PBE gives a neutral interstitial O atom in RbCsGeF$_6$ (space group F$\bar{4}$3m) (pure-element reservoirs, 36-atom supercell) a formation energy of 2.3 eV.

LDA predicts that the (100) tetragonal Fe2 Ga1 Pr1 Sb1 surface (space group I4mm) (d$_{slab}$ = 6.1 Å) (remark: doubtful) has a density of states within about 0.2 eV of the Fermi level of 1.482 states/eV per atom.

PBEsol predicts that HgCdTe$_2$ (space group P$\bar{4}$m2) has a density of 6.850 g/cm³, a mean distance to the nearest neighbour of 2.815 Å, a mean distance from Cd to its 4 nearest neighbours of 2.813 Å and a mean distance from Hg to its 4 nearest neighbours of 2.822 Å.

revTPSS predicts that Sr substituting for K in O3-CrKS$_2$ (substituted fraction x = 1/7) has a calculated widest gap near the Fermi level of 1.284 eV and a calculated gap between filled and empty levels of 0.000 eV.

PBEsol gives CsCl-type CdSr a density of states within about 0.2 eV of the Fermi level of 0.682 states/eV per atom and a mean Fermi velocity of 5.799 10⁵ m/s.

PBEsol predicts that Sn$_5$GeSi$_2$ (space group I$\bar{4}$2m) has a volume of 29 Å³/atom.

r²SCAN+rVV10 predicts that CoAg2Sn2 (space group P-6m2) has a density of states within about 0.2 eV of the Fermi level of 0.385 states/eV per atom.

PET-MAD-S 1.6 (machine-learned potential) predicts that Al$_3$GaPSb$_3$ (space group Amm2) has a bulk modulus of 57 GPa.

PBE gives the (10$\bar{1}$1) surface of Cr$_7$W$_6$ (space group R$\bar{3}$m) (12.4 Å slab) (remark: doubtful) a work function of 4.4 eV.

PBE predicts that a neutral Ga vacancy (site 1 of 2) in Ga$_2$BiYO$_6$ (space group R3) (30-site supercell) has a calculated widest gap near the Fermi level of 2.378 eV and a calculated gap between filled and empty levels of 0.042 eV.

rVV10 predicts that a neutral S self-interstitial in SnGe$_3$S$_2$Se$_2$ (space group Pm) (32-site supercell) has a largest shift of a host atom of 0.744 Å.

PBEsol gives the (110) surface of Mg2CdZnO4 (space group P4mm) (6.6 Å film) a surface energy of 0.7 J/m2.

PBE0@PBE predicts that the (100) surface of HInO2 (space group Pmn21) (6.5 Å film) has an electron affinity of 4.1 eV.

PET-OMat-S (machine-learned potential) predicts that TaAgCu$_2$Se$_4$ (space group P$\bar{4}$2m) has a formation energy of -0.5 eV/atom.

PBE0 gives orthorhombic perovskite NbKO$_3$ a calculated widest gap near the Fermi level of 4.113 eV and a calculated gap between filled and empty levels of 4.113 eV.

PBEsol predicts that the (110) surface of GeSiO4 (space group C2221) (5.0 Å film) has a mean distance to the nearest neighbour of 1.661 Å, a distance between the film's outermost nuclei of 2.349 Å and a shortest distance between two atoms of 1.627 Å.

PBEsol+U predicts that In substituting for Zn in Zn4SeS3 (space group P-43m) (1 in 16) has a net spin moment of the cell of 0.922 μB and a largest spin moment on one atom of 0.217 μB.

WC predicts that K4HgAs2 (space group R-3m) (remark: doubtful: it includes the strain energy of another functional's geometry) has a formation energy of -0.4 eV/atom.

PET-OMat-S (machine-learned potential) predicts that the (11$\bar{2}$0) surface of AlGa$_2$In$_2$P$_5$ (space group R3m) (6.0 Å slab) has a surface energy of 0.7 J/m2.

HSE06@PBE gives the (001) surface of HfGeO4 (space group I41/a) (5.2 Å film) a calculated smallest direct gap of 5.595 eV.

PBEsol predicts that NiFe$_3$B$_4$ (space group Pm) has a mean distance from Fe to its 7 nearest neighbours of 2.114 Å and a mean distance from Ni to its 7 nearest neighbours of 2.123 Å.

r²SCAN+D3(BJ) predicts that Sn substituting for Bi (site 3 of 3) in Bi$_3$SbTe$_6$ (space group R3m) (Sn doping level: 16.7%) has a lattice constant a of 4.335 Å, a lattice constant c of 62.42 Å, a mean distance from the doped site to its 6 nearest neighbours of 3.095 Å and a change in volume per atom of -1.578 %.

PBE+D3(BJ) predicts that a freestanding sheet of 4H-CdI$_2$ (space group P6$_3$mc) (3L) has a hole mass (harmonic mean over directions) of 0.622 m_e.

SevenNet-0 (machine-learned potential) predicts that the (001) surface of Al$_3$Zn$_2$ (space group C2/m) (11.9 Å slab) has a surface energy of 0.5 J/m2.

LDA gives neutral antisite Sb on the Ga sublattice (site 1 of 3) in Ga$_3$In$_3$As$_5$Sb (space group P3m1) (pure-element reservoirs, 48-atom supercell) (remark: doubtful: it includes the strain energy of another functional's geometry) a formation energy of 1.6 eV.

PBE gives skutterudite FeSb$_3$ a density of states within about 0.4 eV of the Fermi level of 0.726 states/eV per atom, a spin polarisation near the Fermi level of -60.64 % and a largest spin moment on one atom of 0.893 μB.

SevenNet-l3i5+D3(BJ) (machine-learned potential) gives BiSb3Se2Te4 (space group Pm) a shear modulus (Hill average) of 16.03 GPa and a Young's modulus (Hill average) of 42.80 GPa.

optB88-vdW predicts that the (001) surface of hessite (Ag$_2$Te) (3.8 Å slab) (remark: doubtful) has a work function of 4.0 eV.

PBE0 predicts that a neutral Cl vacancy in Cs$_4$PCl (space group Pmc2$_1$) (24-site supercell) has a net spin moment of the cell of 1 μB.

PBE predicts that a neutral Ta vacancy in NbTa$_2$C$_3$ (space group P$\bar{3}$m1) (24-site supercell) has a density of states within about 0.4 eV of the Fermi level of 0.288 states/eV per atom.

PBE gives the (010) surface of TiHfS$_4$ (space group Pc) (11.9 Å slab) an ionization energy of 5.9 eV.

AM05 gives Ni substituting for Li in B1 LiH (Ni doping level: 6.25%) a net spin moment of the cell of 0.938 μB and a largest spin moment on one atom of 0.632 μB.